Simulation summary

When the Pd interstitial (Pd(i)) in triclinic ordered GeSe0.25S0.75 (#2) (ordered alloy) is calculated with r²SCAN+rVV10 with HSE06 band edges (remark: a lower state may be missing; a charge may not be stable), the ZPL position for electron capture by a center of charge +1 is 1.32 eV, the Franck-Condon shift d_FC for capture of an electron by a center of charge +1 is 0.36 eV and the spectral width of the emission at T = 300 K (e⁻ capture, initial q = +1) is 0.33 eV.
When Se-site Ge (GeSe) in tetragonal ordered Mg0.5Zn0.5Se (#115) (ordered alloy) is calculated with r²SCAN+rVV10 with HSE06 band edges, the zero-phonon line energy E_ZPL for capture of a hole by the defect with charge -1 is 1.87 eV, the lattice relaxation energy for hole capture by the -1 charge state is 0.50 eV, the average vibrational quantum for hole capture by a center of charge -1 is 25 meV, the S (Huang–Rhys, lower bound) for h⁺ capture at q = -1 is 19.8, the classical NMP hole-capture barrier (initial charge state -1) is 0.96 eV and the PL FWHM (300 K, hole capture, initial charge -1) is 0.39 eV.